Computed values

Formula & Space group & Case & Functional & Surface formation energy [J/m²] \\
\hline
calcium zinc germanide (CaZnGe) & P6$_3$/mmc, no. 194 & (10$\bar{1}$2) surface & DFT (r2SCAN) & 0.99 \\